formula; space group; system; functional; remark; result
MgAu6In intermetallic; P-6m2, #187; neutral N interstitial, 24-atom cell; MS0; -; near-Fermi-level density of states (DOS, window half-width ≈ 0.4 eV) 0.279 states/eV per atom
MgNi2AsO6; R3; -; r2SCAN; -; "near-Fermi-level density of states (DOS, window half-width ≈ 0.4 eV) 0.223 states/eV per atom; spin polarization near the Fermi level 99.68 %; largest local spin magnetic moment μ_spin 1.473 Bohr magnetons"
scandium ruthenium silver carbide (Sc2RuAgC); P4/mmm, #123; -; GAM; -; near-Fermi-level density of states (DOS, window half-width ≈ 0.4 eV) 0.562 states/eV per atom
ordered Sn0.4375Ge0.375Si0.1875; P3m1, #156; As at the Sn position (site 5 of 7), 1 in 21; LDA; -; near-Fermi-level density of states (DOS, window half-width ≈ 0.4 eV) 0.204 states/eV per atom
TiMnSb; Pnma; -; BLYP; doubtful; "near-Fermi-level density of states (DOS, window half-width ≈ 0.4 eV) 0.668 states/eV per atom; spin polarization near the Fermi level -42.90 %; largest local spin magnetic moment μ_spin 2.797 Bohr magnetons"
ScSnTe; P4/nmm; In substituting for Sc, 1 in 8; r2SCAN; -; near-Fermi-level density of states (DOS, window half-width ≈ 0.4 eV) 0.478 states/eV per atom
HfTa3N6; P21/m; -; r2SCAN+SOC; -; near-Fermi-level density of states (DOS, window half-width ≈ 0.4 eV) 0.217 states/eV per atom
La2Pt6Zn intermetallic; P-3m1, #164; -; vdW-DF-cx; -; near-Fermi-level density of states (DOS, window half-width ≈ 0.4 eV) 0.381 states/eV per atom
Sr2CaZn3Sn4 intermetallic; P-4m2, #115; neutral antisite Zn on the Sn sublattice (site 2 of 3), 30-atom cell; HSE06; -; near-Fermi-level density of states (DOS, window half-width ≈ 0.4 eV) 0.252 states/eV per atom
C3N3Nb2Zr4; C2/m, #12; Hf at the Zr position, 1 in 12; HSE06; -; near-Fermi-level density of states (DOS, window half-width ≈ 0.4 eV) 0.209 states/eV per atom
Mg6Ag2Ga intermetallic; P-3m1, #164; neutral Mg vacancy (next to 4 Ag and 10 Mg), 36-atom cell; N12-SX; -; near-Fermi-level density of states (DOS, window half-width ≈ 0.4 eV) 0.258 states/eV per atom
B3Si2Ti5; C2/m, #12; -; r2SCAN+D3(BJ)-ATM; -; near-Fermi-level density of states (DOS, window half-width ≈ 0.4 eV) 0.466 states/eV per atom
ordered ScSi0.25Ge0.75; Cm, #8; -; rMS-RPBEl; -; near-Fermi-level density of states (DOS, window half-width ≈ 0.4 eV) 0.491 states/eV per atom
La2Ir3AgGa4 intermetallic; P-4m2, #115; -; optB88-vdW; -; near-Fermi-level density of states (DOS, window half-width ≈ 0.4 eV) 0.702 states/eV per atom
Bi2O2Te; I4/mmm; H substituting for O, 10% H; r2SCAN; doubtful: this method may have relaxed the cell to another structure than the given one; near-Fermi-level density of states (DOS, window half-width ≈ 0.4 eV) 0.181 states/eV per atom
Ir3Co5 intermetallic; I4/mmm, #139; -; LDA; -; "near-Fermi-level density of states (DOS, window half-width ≈ 0.4 eV) 1.551 states/eV per atom; spin polarization near the Fermi level -11.74 %; largest local spin magnetic moment μ_spin 1.615 Bohr magnetons"
zirconium tantalum aluminum carbide (ZrTa2AlC2); P63/mmc, #194; neutral O interstitial, 48-atom cell; r2SCAN; doubtful: the average over energy may be far from the value at the Fermi level itself, and can even change the other way; near-Fermi-level density of states (DOS, window half-width ≈ 0.4 eV) 0.264 states/eV per atom
tantalum molybdenum silicide (TaMo4Si3); C2/c, #15; neutral Ta vacancy, 32-atom cell; r2SCAN; -; near-Fermi-level density of states (DOS, window half-width ≈ 0.4 eV) 0.577 states/eV per atom
NP2W3; R32, #155; -; HSE06; -; near-Fermi-level density of states (DOS, window half-width ≈ 0.4 eV) 0.427 states/eV per atom
GeNi2SbZr2; Fdd2, #43; Ta at the Zr position, 1 in 8; HSE06; -; near-Fermi-level density of states (DOS, window half-width ≈ 0.4 eV) 0.342 states/eV per atom
LaPtAu3 intermetallic; Imm2, #44; -; PBEsol; -; "near-Fermi-level density of states (DOS, window half-width ≈ 0.4 eV) 0.419 states/eV per atom; GH 18.78 GPa; VRH Young's modulus 53.70 GPa; highest zone-center phonon frequency of the computed cell 188.9 cm^-1; isotropic Poisson ratio (VRH) 0.429; polycrystalline longitudinal sound velocity 3.175 km/s"
Zr2Ta3Ge4; P21/c; -; r2SCAN; -; near-Fermi-level density of states (DOS, window half-width ≈ 0.4 eV) 0.340 states/eV per atom
TaNbRu3 intermetallic; Cmcm, #63; -; r2SCAN; -; "near-Fermi-level density of states (DOS, window half-width ≈ 0.4 eV) 0.632 states/eV per atom; ΔE_mix vs. I4/mmm Ta2Ru3 and I4/mmm Nb2Ru3 -0.094 meV per atom"
fluorite-type Al2Pt; Fm-3m, #225; -; optB88-vdW; -; near-Fermi-level density of states (DOS, window half-width ≈ 0.4 eV) 0.382 states/eV per atom